According to PBEsol on HSE06 geometries, an O vacancy (charge 0; 6.5 Å into the amorphous InGaZnO4 from the interface; nearest its centre are Ga at 1.6 Å, In at 1.9 Å and Zn at 2.2 Å) in a stack of amorphous InGaZnO4 with an amorphous HfO2 overlayer (remark: atoms' shifts narrowly missed their lab check; one small model of the interface) has a defect-induced Ga 2p BE shift in the initial-state approximation (one atom, 1.6 Å from the defect center) of 0.28 eV, a defect-induced In 3d BE shift in the initial-state approximation (one atom, 1.9 Å from the defect center) of 0.47 eV, a defect-induced Zn 2p BE shift in the initial-state approximation (one atom, 2.2 Å from the defect center) of 0.78 eV, a defect-induced chemical shift of the oxygen 1s binding energy (initial state, one atom, lower-valued of 2 environments at 2.9 Å from the defect centre) of -0.09 eV, an initial-state ΔBE(O 1s) due to the defect (single atom, higher ΔBE of 2 site types 2.9 Å from defect center) of 0.36 eV and a defect-induced chemical shift of the oxygen 1s binding energy (initial state, one atom, lower-valued of 2 environments at 3.0 Å from the defect centre) of -0.06 eV.
According to PBEsol on HSE06 geometries, an O vacancy (charge +2; 4.1 Å into the amorphous InGa3Zn2O8 from the interface; nearest its centre are O at 2.3 Å, In at 2.3 Å and In at 2.4 Å) in a stack of amorphous InGa3Zn2O8 with an amorphous HfO2 overlayer (remark: atoms' shifts narrowly missed their lab check; one small model of the interface; includes a wider rearrangement of the stack; atoms move off their sites) has a defect-induced Ga 2p BE shift in the initial-state approximation (one atom, 3.3 Å from the defect center) of 0.25 eV, a defect-induced Zn 2p BE shift in the initial-state approximation (one atom, 3.3 Å from the defect center) of 0.47 eV, a defect-induced chemical shift of the oxygen 1s binding energy (initial state, one atom, lower-valued of 2 environments at 3.5 Å from the defect centre) of 0.56 eV, an initial-state ΔBE(O 1s) due to the defect (single atom, higher ΔBE of 2 site types 3.5 Å from defect center) of 0.75 eV and a defect-induced Zn 2p BE shift in the initial-state approximation (one atom, 3.5 Å from the defect center) of 0.26 eV.